With r2SCAN+rVV10, we obtain for TeSe5 (C2) a formation energy of -0.01 eV per atom.
With r2SCAN+U, we obtain for weberite-type CrNiNa2F7 a formation energy of -2.87 eV per atom.
Calculations on Mg2Co2I (P63/mmc) with r2SCAN yield a formation energy of -0.10 eV per atom.
With r2SCAN+rVV10, we obtain for pyrochlore lutetium hafnate a formation energy of -3.82 eV per atom.
With r2SCAN, we obtain for GaSr2BaO4F (I4/mcm) a formation energy of -3.05 eV per atom.
Calculations on Ni4TiGeO8 (F-43m) with r2SCAN+U+rVV10 yield a formation energy of -1.85 eV per atom.
With HSE06, we obtain for La7YAl8O24 (Pm-3m) a formation energy of -3.42 eV per atom.
Calculations on ReHf5Ba24O36 (P-3) with r2SCANh yield a formation energy of -3.04 eV per atom.
With r2SCAN, we obtain for AlGa23Zn24O24N24 (Cm) a formation energy of -1.10 eV per atom.
With r2SCAN, we obtain for titanium diphosphide (TiP2) (Pnma) a formation energy of -0.88 eV per atom.
Calculations on In9Cu4Ca11 (Cmmm) with r2SCAN+rVV10 yield a formation energy of -0.43 eV per atom.
With PBE0, we obtain for scheelite zirconium germanate a formation energy of -2.68 eV per atom.
With PBEsol, we obtain for Nb5Sr2O9 (P4/mmm) a formation energy of -2.64 eV per atom.
Calculations on high-temperature barium metasilicate with HSE06 yield a formation energy of -3.09 eV per atom. Experimentally, it has a formation enthalpy of -1623.6 kJ/mol, or -3.3655 eV/atom (298 K).
Calculations on CoB (Pnma) with r2SCAN yield a formation energy of -0.29 eV per atom.
Calculations on Sn2BeMgP4 (I-4) with r2SCAN yield a formation energy of -0.33 eV per atom.
With r2SCAN+rVV10, we obtain for GdNa2KI6 (C2) a formation energy of -1.55 eV per atom.
With r2SCAN+rVV10, we obtain for TlCuAs (P4/nmm) a formation energy of -0.01 eV per atom.
With r2SCAN, we obtain for Mn2Pd5In (Pbam) a formation energy of -0.53 eV per atom.
Calculations on TaHg3Cu8Si4Te8Se8 (C2) with r2SCAN+rVV10 yield a formation energy of -0.16 eV per atom.
With r2SCAN+U, we obtain for MnNdO4 (I4_1/amd) a formation energy of -2.48 eV per atom.
Calculations on Ni5Hf3 (Cmcm) with r2SCAN yield a formation energy of -0.46 eV per atom.
With r2SCAN, we obtain for TaMnCa2O6 (P-1) a formation energy of -3.04 eV per atom.
With r2SCAN, we obtain for Ga4CdCu15 (P4/mmm) a formation energy of -0.06 eV per atom.
With r2SCAN, we obtain for ScRh3P (I4mm) a formation energy of -0.88 eV per atom.
Calculations on MgFe48Sn15 (Fmm2) with r2SCAN yield a formation energy of 0.07 eV per atom.
Calculations on Ni8TiSn7B16O48 (R-3) with r2SCAN+U yield a formation energy of -2.25 eV per atom.
With r2SCAN, we obtain for RbCu3O2 (P-3m1) a formation energy of -0.79 eV per atom.
Calculations on Zn3Pt4Hf (Pmma) with r2SCAN yield a formation energy of -0.81 eV per atom.
With r2SCAN, we obtain for Pd13Fe3 (Im-3m) a formation energy of -0.13 eV per atom.
Calculations on TeS4O14 (P2_1/c) with r2SCAN yield a formation energy of -1.17 eV per atom.
Calculations on Pr2C3N6 (C2/m) with r2SCAN yield a formation energy of -0.87 eV per atom.